Calculated properties

Q: What does r2SCAN on HSE06 geometries give for a vacancy–vacancy defect pair (V_O–V_O) in theta-aluminium oxide (charge +1, spin 1/2, on the O site with 3 Al at a mean 1.83 Å and the O site with 3 Al at a mean 1.79 Å, about C1 symmetry, nucleus: Al with 5 O at 1.83 to 1.96 Å, 3.23 Å from the atom with the most spin) (remark: this charge is never the stable one; the isotropic part lacks core polarization)?
A: The isotropic ²⁷Al hyperfine coupling a is 35.9 MHz and the axial ²⁷Al hyperfine coupling b (A∥ = a + 2b) is 3.62 MHz.

Q: What does r2SCAN on HSE06 geometries give for a Ca–Ca defect pair (Ca_Al–Ca_Al) in w-aluminum nitride (charge -1, spin 1/2, about Cs symmetry, nucleus: Al with 4 N at 1.84 to 1.89 Å, 1.84 Å from the atom with the most spin, mean of 2 alike) (remark: the isotropic part lacks core polarization)?
A: The isotropic ²⁷Al hyperfine coupling a is -28.5 MHz and the axial ²⁷Al hyperfine coupling b (A∥ = a + 2b) is 0.70 MHz.

Task: estimate the DD-PBE0 on HSE06 geometries result for Al on B's site next to B on N's site in h-BN [P63/mmc] (at the measured lattice, charge +3, spin 1/2, about Cs symmetry, nucleus: Al with 3 N at 1.98 to 1.99 Å and 1 B at 2.13 Å, part of the defect, 2.13 Å from the atom with the most spin) (remark: the isotropic part lacks core polarization).
Answer: isotropic ²⁷Al hyperfine coupling a 180 MHz and axial ²⁷Al hyperfine coupling b (A∥ = a + 2b) 6.08 MHz